{"compound": "Cd3Zn3SeTe5", "space_group": "P3m1", "method": "r²SCAN", "enthalpy of formation [eV/atom]": -0.56}
{"compound": "rhombohedral Hf2Zr2CN3", "space_group": "R-3m, no. 166", "method": "vdW-DF-cx", "calculated energy band gap [eV]": 0.00}
{"compound": "tetragonal HfNbF6", "space_group": "I4/mmm, no. 139", "method": "AM05", "volume [Å3/atom]": 17.6}
{"compound": "rhombohedral Ba2PdS", "space_group": "R-3m, no. 166", "method": "HSE", "density [g/cm3]": 5.056, "average distance from each atom to its closest neighbor [Å]": 3.221, "a-axis length [Å]": 4.544, "unit cell dimension c [Å]": 22.77, "average S-site bond length (6 nearest neighbors) [Å]": 3.204}
{"compound": "trigonal ordered Cd0.125Hg0.375Zn0.5Se", "space_group": "P3m1, no. 156", "system": "under biaxial strain of -0.8% in the (10-10) plane", "method": "Hartree-Fock", "volume [Å3/atom]": 28.0}
{"compound": "monoclinic Zr2CoGe2", "space_group": "C2/m, no. 12", "system": "under 5 GPa pressure", "method": "MACE-MPA-0 (machine-learned potential)", "volume [Å3/atom]": 16.5}
{"compound": "rhombohedral ordered AgTa0.5Nb0.5O3", "space_group": "R3, no. 146", "method": "HSE", "enthalpy of formation [eV/atom]": -2.01}
{"compound": "triclinic C3H5N9", "space_group": "P-1, no. 2", "method": "HSE06+BSE", "binding energy Eb of the lowest-energy direct exciton [eV]": 1.496, "lowest bright exciton energy [eV]": 3.643, "n(589 nm) with excitonic effects": 1.786}